harmonic transition-state theory on RPBE//rev-vdW-DF2 gives the reaction Ni(Me-amd)2* → Ni(Me-amd)* + Me-amd* on Ni/Si-terminated NiSi(111) precovered with 7.8 Ni per nm² (1.54 nm² cell, Me-amd: N,N'-dimethylacetamidinate) (remark: the surface itself rearranges; the saddle has no imaginary mode on a rigid slab; may be too fast, as any rise to the separated fragments isn't counted) a lg(k_fwd/s⁻¹) at 200 °C of 3.6, a lg(k_fwd/s⁻¹) at 300 °C of 5.0 and a lg(k_fwd/s⁻¹) at 400 °C of 6.0.